According to r2SCAN+rVV10, AgScS2 [P3m1] (element: Ag) has a vdW-corrected r2SCAN ω_min over optical modes at Γ and cell-doubling modes of 15 cm⁻¹.
At the r2SCAN+rVV10 level, stannite Cu2ZnSiTe4 [I-42m] shows a vdW-corrected r2SCAN ω_min over optical modes at Γ and cell-doubling modes of 39 cm⁻¹.
At the r2SCAN+rVV10 level, rhombohedral AgRhSe2 [R3m] (element: Ag) shows a vdW-corrected r2SCAN ω_min over optical modes at Γ and cell-doubling modes of 4 cm⁻¹.
According to r2SCAN+rVV10, tetragonal TlAgI2 [I4/mcm] has a vdW-corrected r2SCAN ω_min over optical modes at Γ and cell-doubling modes of 21 cm⁻¹.